Calculated properties

Within r²SCAN, an O atom (bonded to 1 In, 1 Ga and 1 Zn; 2.77 Å from the defect) at an O vacancy holding one H (charge +1; as H on metal; the missing O was bonded to 2 Ga and 1 Zn; nearest metals Ga at 1.7 Å, Zn at 1.8 Å, Ga at 2.1 Å, Zn at 3.6 Å and In at 3.6 Å) in amorphous InGaZnO4 (cooled at 3 K/ps) (remark: such values missed their lab check; a learned potential made the glass; includes a lasting rearrangement of the glass) is found to have a ¹⁷O quadrupole coupling constant (C_Q) of 3.39 MHz and an asymmetry η_Q of the quadrupole coupling tensor of 0.80.
Within LAK on r2SCAN geometries, an O atom (bonded to 3 In and 1 Zn at 2.08 to 2.31 Å) in amorphous 3:1:1 indium-gallium-zinc oxide (quenched sample no. 4, free of defects) (remark: such values missed their lab check; a learned potential made the glass) is found to have a ¹⁷O quadrupole coupling constant (C_Q) of 2.45 MHz.